Computed values

Tc2TiBa3O9 (space group Amm2) by r²SCAN+U => energy of antiparallel relative to parallel spins with identical cell and atomic positions -404.8 meV per magnetic atom, shift in FM stabilisation energy relative to antiparallel order for each 1% of volume expansion 9.96 meV per magnetic atom, excess volume ΔV/V of the FM configuration over the antiparallel configuration 1.01 %, ratio of magnetic moment magnitudes, parallel to antiparallel spin order 1.04
Ni5H (space group I4/m) by DFT-r2SCAN => energy of antiparallel relative to parallel spins with identical cell and atomic positions 50.9 meV per magnetic atom, shift in FM stabilisation energy relative to antiparallel order for each 1% of volume expansion 0.57 meV per magnetic atom, excess volume ΔV/V of the FM configuration over the antiparallel configuration 0.39 %, ratio of magnetic moment magnitudes, parallel to antiparallel spin order 1.69
NaOsF6 (space group Fm-3m) by DFT-r2SCAN => energy of antiparallel relative to parallel spins with identical cell and atomic positions -2.0 meV per magnetic atom, shift in FM stabilisation energy relative to antiparallel order for each 1% of volume expansion 0.12 meV per magnetic atom, excess volume ΔV/V of the FM configuration over the antiparallel configuration 0.05 %, ratio of magnetic moment magnitudes, parallel to antiparallel spin order 1.00
lithium chromium oxide (space group P3m1) by r²SCAN+U => energy of antiparallel relative to parallel spins with identical cell and atomic positions -30.8 meV per magnetic atom, shift in FM stabilisation energy relative to antiparallel order for each 1% of volume expansion 2.93 meV per magnetic atom, excess volume ΔV/V of the FM configuration over the antiparallel configuration 0.86 %, ratio of magnetic moment magnitudes, parallel to antiparallel spin order 1.02, proportion of the energy gain from antiparallel spin ordering removed by expanding the cell volume by 1% 9.5 %, energy difference EFM − E_AFM at the same geometry 31 meV per magnetic atom
RhFe2Si (space group P42/mmc) by DFT-r2SCAN => energy of antiparallel relative to parallel spins with identical cell and atomic positions 145.9 meV per magnetic atom, shift in FM stabilisation energy relative to antiparallel order for each 1% of volume expansion -2.14 meV per magnetic atom, excess volume ΔV/V of the FM configuration over the antiparallel configuration -0.68 %, ratio of magnetic moment magnitudes, parallel to antiparallel spin order 1.03
CuCrO2 (space group R-3m) by r²SCAN+U => energy of antiparallel relative to parallel spins with identical cell and atomic positions -11.4 meV per magnetic atom, shift in FM stabilisation energy relative to antiparallel order for each 1% of volume expansion 3.62 meV per magnetic atom, excess volume ΔV/V of the FM configuration over the antiparallel configuration 0.77 %, ratio of magnetic moment magnitudes, parallel to antiparallel spin order 1.01, proportion of the energy gain from antiparallel spin ordering removed by expanding the cell volume by 1% 31.8 %, energy difference EFM − E_AFM at the same geometry 11 meV per magnetic atom
Ni7O8 (space group Fm-3m) by r²SCAN+U => energy of antiparallel relative to parallel spins with identical cell and atomic positions -108.8 meV per magnetic atom, shift in FM stabilisation energy relative to antiparallel order for each 1% of volume expansion 3.47 meV per magnetic atom, excess volume ΔV/V of the FM configuration over the antiparallel configuration 1.18 %, ratio of magnetic moment magnitudes, parallel to antiparallel spin order 1.04
tetragonal perovskite bismuth cobaltite by r²SCAN+U => energy of antiparallel relative to parallel spins with identical cell and atomic positions -155.3 meV per magnetic atom, shift in FM stabilisation energy relative to antiparallel order for each 1% of volume expansion 6.35 meV per magnetic atom, excess volume ΔV/V of the FM configuration over the antiparallel configuration 1.75 %, ratio of magnetic moment magnitudes, parallel to antiparallel spin order 1.02, proportion of the energy gain from antiparallel spin ordering removed by expanding the cell volume by 1% 4.1 %, energy difference EFM − E_AFM at the same geometry 155 meV per magnetic atom
Co2TiSi (space group Fm-3m) by DFT-r2SCAN => energy of antiparallel relative to parallel spins with identical cell and atomic positions 154.2 meV per magnetic atom, shift in FM stabilisation energy relative to antiparallel order for each 1% of volume expansion 0.07 meV per magnetic atom, excess volume ΔV/V of the FM configuration over the antiparallel configuration 0.02 %, ratio of magnetic moment magnitudes, parallel to antiparallel spin order 1.13
CrAu2CoO4 (space group P-3m1) by r²SCAN+U => energy of antiparallel relative to parallel spins with identical cell and atomic positions -14.2 meV per magnetic atom, shift in FM stabilisation energy relative to antiparallel order for each 1% of volume expansion 3.34 meV per magnetic atom, excess volume ΔV/V of the FM configuration over the antiparallel configuration 0.30 %, ratio of magnetic moment magnitudes, parallel to antiparallel spin order 1.01, absolute change in E_AFM − EFM at ΔV/V = +1% 3.34 meV per magnetic atom, unsigned relative volume change to equalize the energies of the two spin orders 3.0 %
Be4CoFe (space group F-43m) by DFT-r2SCAN => energy of antiparallel relative to parallel spins with identical cell and atomic positions 88.3 meV per magnetic atom, shift in FM stabilisation energy relative to antiparallel order for each 1% of volume expansion 0.93 meV per magnetic atom, excess volume ΔV/V of the FM configuration over the antiparallel configuration 0.36 %, ratio of magnetic moment magnitudes, parallel to antiparallel spin order 1.10
Ni2CuLiO6 (space group R3) by r²SCAN+rVV10 => energy of antiparallel relative to parallel spins with identical cell and atomic positions 11.5 meV per magnetic atom, shift in FM stabilisation energy relative to antiparallel order for each 1% of volume expansion 0.44 meV per magnetic atom, excess volume ΔV/V of the FM configuration over the antiparallel configuration 0.04 %, ratio of magnetic moment magnitudes, parallel to antiparallel spin order 1.10
iron oxyfluoride (space group Pmn21) by r²SCAN+rVV10 => energy of antiparallel relative to parallel spins with identical cell and atomic positions -394.0 meV per magnetic atom, shift in FM stabilisation energy relative to antiparallel order for each 1% of volume expansion 10.62 meV per magnetic atom, excess volume ΔV/V of the FM configuration over the antiparallel configuration 3.00 %, ratio of magnetic moment magnitudes, parallel to antiparallel spin order 1.05, proportion of the energy gain from antiparallel spin ordering removed by expanding the cell volume by 1% 2.7 %, energy difference EFM − E_AFM at the same geometry 394 meV per magnetic atom
ScMn2Co3 (space group R3m) by DFT-r2SCAN => energy of antiparallel relative to parallel spins with identical cell and atomic positions 83.2 meV per magnetic atom, shift in FM stabilisation energy relative to antiparallel order for each 1% of volume expansion 0.47 meV per magnetic atom, excess volume ΔV/V of the FM configuration over the antiparallel configuration 0.33 %, ratio of magnetic moment magnitudes, parallel to antiparallel spin order 1.09
CrTlCl3 (space group C2/c) by DFT-r2SCAN => energy of antiparallel relative to parallel spins with identical cell and atomic positions -47.6 meV per magnetic atom, shift in FM stabilisation energy relative to antiparallel order for each 1% of volume expansion 2.03 meV per magnetic atom, excess volume ΔV/V of the FM configuration over the antiparallel configuration 1.33 %, ratio of magnetic moment magnitudes, parallel to antiparallel spin order 1.01, proportion of the energy gain from antiparallel spin ordering removed by expanding the cell volume by 1% 4.3 %, energy difference EFM − E_AFM at the same geometry 48 meV per magnetic atom
Cr3Fe2Cu5O10 (space group C2/m) by r²SCAN+U => energy of antiparallel relative to parallel spins with identical cell and atomic positions -18.3 meV per magnetic atom, shift in FM stabilisation energy relative to antiparallel order for each 1% of volume expansion 1.81 meV per magnetic atom, excess volume ΔV/V of the FM configuration over the antiparallel configuration 0.40 %, ratio of magnetic moment magnitudes, parallel to antiparallel spin order 1.01, proportion of the energy gain from antiparallel spin ordering removed by expanding the cell volume by 1% 9.9 %, energy difference EFM − E_AFM at the same geometry 18 meV per magnetic atom
CrCoAg2O4 (space group P-3m1) by r²SCAN+U => energy of antiparallel relative to parallel spins with identical cell and atomic positions -29.0 meV per magnetic atom, shift in FM stabilisation energy relative to antiparallel order for each 1% of volume expansion 4.51 meV per magnetic atom, excess volume ΔV/V of the FM configuration over the antiparallel configuration 0.46 %, ratio of magnetic moment magnitudes, parallel to antiparallel spin order 1.02, absolute change in E_AFM − EFM at ΔV/V = +1% 4.51 meV per magnetic atom, unsigned relative volume change to equalize the energies of the two spin orders 4.6 %
PtMnF6 (space group Fm-3m) by r²SCAN+U => energy of antiparallel relative to parallel spins with identical cell and atomic positions -21.5 meV per magnetic atom, shift in FM stabilisation energy relative to antiparallel order for each 1% of volume expansion 1.70 meV per magnetic atom, excess volume ΔV/V of the FM configuration over the antiparallel configuration 0.26 %, ratio of magnetic moment magnitudes, parallel to antiparallel spin order 1.04, proportion of the energy gain from antiparallel spin ordering removed by expanding the cell volume by 1% 7.9 %, energy difference EFM − E_AFM at the same geometry 22 meV per magnetic atom
lanthanum nickel manganite (space group C2/m) by r²SCAN+U => energy of antiparallel relative to parallel spins with identical cell and atomic positions 30.5 meV per magnetic atom, shift in FM stabilisation energy relative to antiparallel order for each 1% of volume expansion -0.50 meV per magnetic atom, excess volume ΔV/V of the FM configuration over the antiparallel configuration -0.08 %, ratio of magnetic moment magnitudes, parallel to antiparallel spin order 1.02
Co5Y (space group P6/mmm) by DFT-r2SCAN => energy of antiparallel relative to parallel spins with identical cell and atomic positions 97.7 meV per magnetic atom, shift in FM stabilisation energy relative to antiparallel order for each 1% of volume expansion -2.41 meV per magnetic atom, excess volume ΔV/V of the FM configuration over the antiparallel configuration -1.57 %, ratio of magnetic moment magnitudes, parallel to antiparallel spin order 1.07
K2NiF4-type NiRb2F4 by r²SCAN+U => energy of antiparallel relative to parallel spins with identical cell and atomic positions -44.5 meV per magnetic atom, shift in FM stabilisation energy relative to antiparallel order for each 1% of volume expansion 1.04 meV per magnetic atom, ratio of magnetic moment magnitudes, parallel to antiparallel spin order 1.01, excess volume ΔV/V of the FM configuration over the antiparallel configuration 0.30 %
Ba2NiRhO6 (space group Fm-3m) by r²SCAN+U => energy of antiparallel relative to parallel spins with identical cell and atomic positions 13.0 meV per magnetic atom, shift in FM stabilisation energy relative to antiparallel order for each 1% of volume expansion -0.38 meV per magnetic atom, excess volume ΔV/V of the FM configuration over the antiparallel configuration -0.07 %, ratio of magnetic moment magnitudes, parallel to antiparallel spin order 1.03
BiI3-type ferric chloride by r²SCAN+rVV10 => energy of antiparallel relative to parallel spins with identical cell and atomic positions -8.3 meV per magnetic atom, shift in FM stabilisation energy relative to antiparallel order for each 1% of volume expansion 0.40 meV per magnetic atom, excess volume ΔV/V of the FM configuration over the antiparallel configuration 0.38 %, ratio of magnetic moment magnitudes, parallel to antiparallel spin order 1.00, proportion of the energy gain from antiparallel spin ordering removed by expanding the cell volume by 1% 4.9 %, energy difference EFM − E_AFM at the same geometry 8 meV per magnetic atom
L10 PdCo by DFT-r2SCAN => energy of antiparallel relative to parallel spins with identical cell and atomic positions 77.6 meV per magnetic atom, shift in FM stabilisation energy relative to antiparallel order for each 1% of volume expansion -2.16 meV per magnetic atom, excess volume ΔV/V of the FM configuration over the antiparallel configuration -0.69 %, ratio of magnetic moment magnitudes, parallel to antiparallel spin order 1.16